{"compound": "wet-etch step in which aqueous F⁻ together with NH4⁺ breaks the Si-O bond of SiF3-OSiH3 (cluster model for SiO2)", "system": "3 further explicit waters, etchant at 1 mol/L, its parts already together, associative path", "method": "ωB97M-V/SMD//B3LYP-D4", "remark": "this method missed its lab check", "ΔE_elec of TS4 (Si–O cleavage) vs. separated reactants [kJ/mol]": -73.6, "electronic energy ΔE of the product complex referenced to the free reactants [kJ/mol]": -87.1}
{"compound": "Si–N scission reaction between F⁻ and a water-solvated silicon nitride cluster (SiF3-N(SiH3)2)", "system": "3 further explicit waters, etchant at 1 mol/L, associative path", "method": "ωB97M-V/SMD//B3LYP-D4", "remark": "this method missed its lab check", "ΔE_elec of TS4 (Si–N cleavage) vs. separated reactants [kJ/mol]": -110.2, "electronic energy ΔE of the product complex referenced to the free reactants [kJ/mol]": -124.2}
{"compound": "the aqueous cleavage of the Si-O bond of Si(OH)F2-OSiH3 (a cluster model of SiO2) by two HF", "system": "3 further explicit waters, etchant at 1 mol/L, its parts already together, associative path", "method": "ωB97M-V/SMD//B3LYP-D4", "remark": "this method missed its lab check", "electronic energy of the fourth transition state relative to the separated reactants (Si-F forms and H transfer) [kJ/mol]": -41.1, "ΔE_el for separated reactants → Int4 (adduct) [kJ/mol]": -76.8, "electronic energy of the fifth transition state relative to the separated reactants (H transfer) [kJ/mol]": -76.9, "electronic energy ΔE of intermediate 5 (adduct) with respect to the free reactants [kJ/mol]": -88.5, "electronic energy of the sixth transition state relative to the separated reactants (Si-O breaks and H transfer) [kJ/mol]": -55.5, "electronic energy ΔE of the product complex referenced to the free reactants [kJ/mol]": -86.2}
{"compound": "H3PO4-assisted hydrolysis of the Si–N bond in the SiCN cluster model Si(NH2)3-N(CH3)SiH3 in aqueous solution", "system": "3 further explicit waters, etchant at 1 mol/L, associative path", "method": "ωB97M-V/SMD//B3LYP-D4", "remark": "this method missed its lab check", "electronic energy of the fourth transition state relative to the separated reactants (Si-O forms) [kJ/mol]": -108.3, "ΔE_el for separated reactants → Int4 (adduct) [kJ/mol]": -142.5, "electronic energy of the fifth transition state relative to the separated reactants (2 H transfers) [kJ/mol]": -138.6, "electronic energy ΔE of intermediate 5 (adduct) with respect to the free reactants [kJ/mol]": -189.2, "electronic energy of the sixth transition state relative to the separated reactants (Si-O breaks) [kJ/mol]": -107.7, "electronic energy of the sixth intermediate relative to the separated reactants (adduct) [kJ/mol]": -136.3}
{"compound": "Si-N bond-breaking step for H-rich SiN_x:H or polysilazane (cluster model SiH2(NH2)-NHSiH3) reacting with the HF/H3O⁺ pair in water", "system": "3 further explicit waters, etchant at 1 mol/L, its parts already together, associative path", "method": "ωB97M-V/SMD//B3LYP-D4", "remark": "this method missed its lab check", "electronic energy ΔE of transition state 4 (H transfer) with respect to the free reactants [kJ/mol]": -147.8, "ΔE_el for separated reactants → Int4 (adduct) [kJ/mol]": -170.9, "electronic energy ΔE of the product complex referenced to the free reactants [kJ/mol]": -188.3}
{"compound": "H3PO4-promoted hydrolytic cleavage of the Si–O bond of Si(NH2)2(OH)-OSiH3 (a cluster representing silicon oxynitride) in water", "system": "3 further explicit waters, etchant at 1 mol/L, associative path", "method": "ωB97M-V/SMD//B3LYP-D4", "remark": "this method missed its lab check", "electronic energy ΔE of transition state 4 (H transfer) with respect to the free reactants [kJ/mol]": -136.8, "ΔE_el for separated reactants → Int4 (adduct) [kJ/mol]": -137.4, "relative electronic energy of the Si–O bond-breaking transition state TS5 (separated reactants as zero) [kJ/mol]": -108.3, "electronic energy ΔE of intermediate 5 (adduct) with respect to the free reactants [kJ/mol]": -144.9, "electronic energy of the sixth transition state relative to the separated reactants (Si-O forms) [kJ/mol]": -96.4, "electronic energy of the sixth intermediate relative to the separated reactants (adduct) [kJ/mol]": -123.6}
{"compound": "F⁻-induced Si–O scission of SiF3-OSi(NH2)3 (SiON cluster model) in water", "system": "3 further explicit waters, etchant at 1 mol/L, associative path", "method": "ωB97M-V/SMD//B3LYP-D4", "remark": "this method missed its lab check", "ΔE_elec of TS4 (Si–O cleavage) vs. separated reactants [kJ/mol]": -64.4, "electronic energy ΔE of the product complex referenced to the free reactants [kJ/mol]": -105.7}
{"compound": "the aqueous cleavage of the Si-O bond of SiF3-OSi(NH2)3 (a cluster model of silicon oxynitride) by acid hydrolysis with H3O⁺", "system": "3 further explicit waters, etchant at 1 mol/L, associative path", "method": "ωB97M-V/SMD//B3LYP-D4", "remark": "this method missed its lab check", "ΔE_elec of TS4 (Si–O cleavage) vs. separated reactants [kJ/mol]": -73.5, "electronic energy ΔE of the product complex referenced to the free reactants [kJ/mol]": -107.3}